HSE06 on r2SCAN geometries predicts that an O atom (bonded to 1 In and 3 Zn; 3.20 Å from the defect) at an O vacancy (charge +2; the missing O was bonded to 1 In, 1 Ga and 1 Zn; nearest metals Zn at 2.4 Å, Ga at 2.7 Å, In at 2.8 Å, Zn at 3.2 Å and Zn at 3.3 Å) in a-In–Ga–Zn–O with cation ratio In:Ga:Zn = 5:1:6 (remark: such values missed their lab check; a learned potential made the glass; the sign means little, as η is near 1) has a quadrupole coupling C_Q of ¹⁷O of 2.04 MHz. HSE06 on r2SCAN geometries predicts that an O atom (bonded to 1 In, 2 Ga and 1 Zn at 1.92 to 2.48 Å) in a-In–Ga–Zn–O with cation ratio In:Ga:Zn = 2:2:1 (defect-free, quenched sample 7) (remark: such values missed their lab check; a learned potential made the glass) has a quadrupole coupling C_Q of ¹⁷O of -2.48 MHz. HSE06 on r2SCAN geometries predicts that an O atom (neighbours Ga at 1.84 Å (which has 4 O), Ga at 1.90 Å (3 O), In at 2.10 Å (5 O); 2.87 Å from the defect) at an O vacancy holding one H (charge -1; as H on metal; the missing O was bonded to 2 Ga and 1 Zn; nearest metals Zn at 1.7 Å, Ga at 1.8 Å, Ga at 2.6 Å, Zn at 2.9 Å and In at 3.2 Å) in amorphous In-Ga-Zn oxide (In:Ga:Zn = 2:1:2) (remark: such values missed their lab check; a learned potential made the glass; it may ionize in a larger cell; metals trap two of the electrons, and in HSE06 such forms are almost never as stable as charge +1; includes a lasting rearrangement of the glass) has a quadrupole coupling C_Q of ¹⁷O of 6.51 MHz and a field-gradient asymmetry η of 0.36. r²SCAN predicts that an O atom (bonded to 1 Ga and 2 Zn at 1.83 to 2.02 Å) in amorphous InGaZnO4 (cooled at 3 K/ps) (defect-free, quenched sample 7) (remark: such values missed their lab check; a learned potential made the glass) has a quadrupole coupling C_Q of ¹⁷O of 3.65 MHz and a field-gradient asymmetry η of 0.05.